Calculations on the reaction Ru(CH2CHCHCH2)(PhEt)* → Ru(cyclo[C(CHCH3)CHCHCHCHCH])(CH2CHCHCH2)* + H* on Ru(0001) (PhEt: ethylbenzene) with harmonic transition-state theory on optB88-vdW//rev-vdW-DF2 (remark: the same calculation in rev-vdW-DF2 missed its lab check on barriers) yield a log10 of the forward rate coefficient in s⁻¹ at 200 °C of 8.5, a log10 of the forward rate coefficient in s⁻¹ at 300 °C of 9.4, a log10 of the forward rate coefficient in s⁻¹ at 400 °C of 10.0, a 300 °C reverse rate constant per site at unit coverages, log10(k/s⁻¹) of -1.0 and a log10 of the reactive sticking coefficient at 300 °C of 0.0.
With harmonic transition-state theory on rev-vdW-DF2, we obtain for the reaction Rh(CH2CHCHCH2)(Cp)* → Rh(CH2CHCCH2)(Cp)* + H* on Rh(111) (remark: this method missed its lab check on barriers) a log10 of the forward rate coefficient in s⁻¹ at 200 °C of 7.0, a log10 of the forward rate coefficient in s⁻¹ at 300 °C of 7.9, a log10 of the forward rate coefficient in s⁻¹ at 400 °C of 8.6, a 300 °C reverse rate constant per site at unit coverages, log10(k/s⁻¹) of 1.6 and a log10 of the reactive sticking coefficient at 300 °C of 0.0.
With harmonic transition-state theory on optB88-vdW//rev-vdW-DF2, we obtain for CH3N(CH2)CH2O(ads) → CH3N(CH2)CH2(ads) + O(ads) on the Cu(111) surface (remark: the same calculation in rev-vdW-DF2 missed its lab check on barriers; no saddle was found on the path) a log10 of the forward rate coefficient in s⁻¹ at 200 °C of 8.0, a log10 of the forward rate coefficient in s⁻¹ at 300 °C of 9.0, a log10 of the forward rate coefficient in s⁻¹ at 400 °C of 9.8 and a 300 °C reverse rate constant per site at unit coverages, log10(k/s⁻¹) of 13.1.
With harmonic transition-state theory on r2SCAN+rVV10//rev-vdW-DF2, we obtain for the surface step NH2* + O* → NH* + OH* on the (110) face of molybdenum (remark: the same calculation in rev-vdW-DF2 missed its lab check on barriers) a lg(kf/s⁻¹) at 200 °C, site-normalised, unit coverages of 3.7, a lg(kf/s⁻¹) at 300 °C, site-normalised, unit coverages of 5.3, a lg(kf/s⁻¹) at 400 °C, site-normalised, unit coverages of 6.4 and a 300 °C reverse rate constant per site at unit coverages, log10(k/s⁻¹) of 6.2.
With harmonic transition-state theory on RPBE//rev-vdW-DF2, we obtain for the reaction SiH2Cl2* → SiHCl2* + H* on Si-terminated IrSi(011) (axes b < a < c) (remark: the reactant is unbound in this method, so this means little) a log10 of the forward rate coefficient in s⁻¹ at 200 °C of 10.9, a log10 of the forward rate coefficient in s⁻¹ at 300 °C of 11.1 and a log10 of the forward rate coefficient in s⁻¹ at 400 °C of 11.3.
With harmonic transition-state theory on rev-vdW-DF2, we obtain for fluorine transfer from adsorbed CH3F to the Si-terminated (10-11) surface of hexagonal MoSi2 to form adsorbed CH3 (remark: this method missed its lab check on barriers) a log10 of the forward rate coefficient in s⁻¹ at 200 °C of 5.1, a log10 of the forward rate coefficient in s⁻¹ at 300 °C of 6.3, a log10 of the forward rate coefficient in s⁻¹ at 400 °C of 7.2, a 300 °C reverse rate constant per site at unit coverages, log10(k/s⁻¹) of -10.9 and a log10 of the reactive sticking coefficient at 300 °C of -5.9.
Calculations on the elementary step AlH(CH3)2* → Al(CH3)2* + H* at the Al/Ni-terminated (110) surface of NiAl with harmonic transition-state theory on optB88-vdW//rev-vdW-DF2 (remark: the same calculation in rev-vdW-DF2 missed its lab check on barriers) yield a log10 of the forward rate coefficient in s⁻¹ at 200 °C of 12.7, a log10 of the forward rate coefficient in s⁻¹ at 300 °C of 12.8, a log10 of the forward rate coefficient in s⁻¹ at 400 °C of 12.9, a 300 °C reverse rate constant per site at unit coverages, log10(k/s⁻¹) of 11.7 and a log10 of the reactive sticking coefficient at 300 °C of 0.0.
Calculations on hfac ligand loss on Ir(111) (Zn(C2H5)(hfac)* → Zn(C2H5)* + hfac*) (hfac: hexafluoroacetylacetonate) with harmonic transition-state theory on RPBE//rev-vdW-DF2 (remark: the reactant is unbound in this method, so this means little) yield a log10 of the forward rate coefficient in s⁻¹ at 200 °C of 10.9, a log10 of the forward rate coefficient in s⁻¹ at 300 °C of 11.3 and a log10 of the forward rate coefficient in s⁻¹ at 400 °C of 11.7.
With harmonic transition-state theory on r2SCAN+rVV10//rev-vdW-DF2, we obtain for the reaction SiClF* → SiF* + Cl* on Co/Si-terminated CoSi(100) (remark: the same calculation in rev-vdW-DF2 missed its lab check on barriers; the saddle has no imaginary mode on a rigid slab; the slab's lower magnetic state isn't used) a log10 of the forward rate coefficient in s⁻¹ at 200 °C of 8.7, a log10 of the forward rate coefficient in s⁻¹ at 300 °C of 9.5, a log10 of the forward rate coefficient in s⁻¹ at 400 °C of 10.0 and a 300 °C reverse rate constant per site at unit coverages, log10(k/s⁻¹) of 10.5.
Calculations on the reaction CH2CCH2* → CH2C* + CH2* on Ni-terminated δ-Ni2Si(100) (axes b < a < c) with harmonic transition-state theory on r2SCAN+rVV10//rev-vdW-DF2 (remark: the same calculation in rev-vdW-DF2 missed its lab check on barriers) yield a log10 of the forward rate coefficient in s⁻¹ at 200 °C of 2.4, a log10 of the forward rate coefficient in s⁻¹ at 300 °C of 4.2, a log10 of the forward rate coefficient in s⁻¹ at 400 °C of 5.4, a 300 °C reverse rate constant per site at unit coverages, log10(k/s⁻¹) of 6.0 and a log10 of the reactive sticking coefficient at 300 °C of 0.0.
Calculations on the breakdown of the acetylacetonate complex Al(N(CH3)2)2(acac) into Al(N(CH3)2)(acac) and N(CH3)2 (all adsorbed) on the aluminum/iridium-terminated (110) face of IrAl (acac: acetylacetonate) with harmonic transition-state theory on RPBE//rev-vdW-DF2 (remark: the reactant is unbound in this method, so this means little) yield a log10 of the forward rate coefficient in s⁻¹ at 200 °C of 6.6, a log10 of the forward rate coefficient in s⁻¹ at 300 °C of 7.8 and a log10 of the forward rate coefficient in s⁻¹ at 400 °C of 8.7.
With harmonic transition-state theory on RPBE//rev-vdW-DF2, we obtain for the reaction ScCp3* → Sc(cyclo[CCHCHCHCH])Cp2* + H* on Al/Sc-terminated Al3Sc(111) (remark: a lower path, on which other bonds change too, may exist) a log10 of the forward rate coefficient in s⁻¹ at 200 °C of 2.7, a log10 of the forward rate coefficient in s⁻¹ at 300 °C of 4.5, a log10 of the forward rate coefficient in s⁻¹ at 400 °C of 5.8 and a log10 of the reactive sticking coefficient at 300 °C of -11.6.
Calculations on the reaction CHCHCH* → C2H2* + CH* on Si-terminated NiSi2(111) with harmonic transition-state theory on RPBE//rev-vdW-DF2 yield a log10 of the forward rate coefficient in s⁻¹ at 200 °C of -12.8, a log10 of the forward rate coefficient in s⁻¹ at 300 °C of -8.3, a log10 of the forward rate coefficient in s⁻¹ at 400 °C of -5.1 and a 300 °C reverse rate constant per site at unit coverages, log10(k/s⁻¹) of 2.2.
With harmonic transition-state theory on optB88-vdW//rev-vdW-DF2, we obtain for *CH2CH → *C2H2 + *H on t-WSi2(112) (tetragonal phase, Si-terminated) (remark: the same calculation in rev-vdW-DF2 missed its lab check on barriers) a log10 of the forward rate coefficient in s⁻¹ at 200 °C of -1.4, a log10 of the forward rate coefficient in s⁻¹ at 300 °C of 1.1, a log10 of the forward rate coefficient in s⁻¹ at 400 °C of 2.8 and a 300 °C reverse rate constant per site at unit coverages, log10(k/s⁻¹) of 0.6.
Calculations on the elementary step Al(N(CH3)2)(Cp)* → Al(Cp)* + N(CH3)2* on the Al/Rh termination of RhAl(110) with harmonic transition-state theory on RPBE//rev-vdW-DF2 yield a log10 of the forward rate coefficient in s⁻¹ at 200 °C of 7.0, a log10 of the forward rate coefficient in s⁻¹ at 300 °C of 8.0, a log10 of the forward rate coefficient in s⁻¹ at 400 °C of 8.7 and a 300 °C reverse rate constant per site at unit coverages, log10(k/s⁻¹) of 6.6.
Calculations on the surface reaction Ta(CH3)* + H* → Ta* + CH4* on the Al-terminated Al3Ta(110) surface with harmonic transition-state theory on optB88-vdW//rev-vdW-DF2 (remark: the same calculation in rev-vdW-DF2 missed its lab check on barriers; the saddle is only one stage's, and another may be higher; a lower minimum lies just before the saddle; DFT didn't follow the whole path) yield a lg(kf/s⁻¹) at 200 °C, site-normalised, unit coverages of 6.9, a lg(kf/s⁻¹) at 300 °C, site-normalised, unit coverages of 7.9 and a lg(kf/s⁻¹) at 400 °C, site-normalised, unit coverages of 8.7.
Calculations on the elementary step SiH3SiH* → SiH3* + SiH* over the Si termination of C49-TiSi2(021) indexed with a < c < b with harmonic transition-state theory on optB88-vdW//rev-vdW-DF2 (remark: the same calculation in rev-vdW-DF2 missed its lab check on barriers) yield a log10 of the forward rate coefficient in s⁻¹ at 200 °C of 8.2, a log10 of the forward rate coefficient in s⁻¹ at 300 °C of 9.1, a log10 of the forward rate coefficient in s⁻¹ at 400 °C of 9.8 and a 300 °C reverse rate constant per site at unit coverages, log10(k/s⁻¹) of 2.8.
With harmonic transition-state theory on rev-vdW-DF2, we obtain for CNH2* dissociation to CNH* + H* on the (110) face of the γ phase of TiAl, Al-terminated (remark: this method missed its lab check on barriers) a log10 of the forward rate coefficient in s⁻¹ at 200 °C of 2.2, a log10 of the forward rate coefficient in s⁻¹ at 300 °C of 4.1, a log10 of the forward rate coefficient in s⁻¹ at 400 °C of 5.5 and a 300 °C reverse rate constant per site at unit coverages, log10(k/s⁻¹) of -0.2.
With harmonic transition-state theory on RPBE//rev-vdW-DF2, we obtain for the MoO2Cl2* + Si* -> MoO2Cl* + SiCl* step on the Si-terminated Mo5Si3(110) slab (remark: a lower minimum lies just before the saddle) a lg(kf/s⁻¹) at 200 °C, site-normalised, unit coverages of 12.8, a lg(kf/s⁻¹) at 300 °C, site-normalised, unit coverages of 13.0 and a lg(kf/s⁻¹) at 400 °C, site-normalised, unit coverages of 13.1.